Task: estimate the DFT (r2SCAN) result for Rh on Hf's site in monoclinic HfO2 (P21/c) (remark: this charge state isn't settled).
Answer: Q_Bader(Rh), q = +3 1.87 e

Q: What does DFT (r2SCAN) give for a rhodium dopant on an aluminum site in α-Al2O3 (R-3c)?
A: The Q_Bader(Rh), q = +3 is 1.96 e, the Q_Bader(Rh), q = +2 is 1.84 e, the Q_Bader(Rh), q = +1 is 1.65 e, the Q_Bader(Rh), q = 0 is 1.34 e, the Q_Bader(Rh), q = -1 is 0.97 e and the Q_Bader(Rh), q = -2 is 0.55 e.

Task: estimate the DFT (r2SCAN) result for a rhodium dopant on a gallium site in CuAu-ordered Ga0.5Al0.5As (P-4m2) (an ordered alloy).
Answer: Q_Bader(Rh), q = +2 -0.03 e, Q_Bader(Rh), q = +1 -0.03 e and Q_Bader(Rh), q = -2 -0.12 e